DFT results

Formula; Symmetry; Case; Method; Remark; E_vac − E_F [eV]
Rh3Pt; I4/mmm; (100) surface, 5.7 Å film; r2SCAN+D3(BJ)-ATM; -; 5.1
La-Sc-Ni-Ga compound LaScNi2Ga2; P-3m1, No. 164; (11-20) surface plane, 8.5 Å slab; LDA; -; 3.9
Ag-Cu compound Ag3Cu; -; film with its surfaces parallel to the (110) planes, ~8 Å slab cut parallel to {100} of the cubic parent structure, with Cd occupying the outermost Ag sites; HSE12s; doubtful: the k-mesh, or the interpolation on it, may be too coarse; 4.0
La-Au-Cu compound La2AuCu; -; film with its surfaces parallel to the (110) planes, thickness: approx. 8 Å, indexing: ordered cell, substitution: Ag for outermost Au; mBEEF; -; 3.0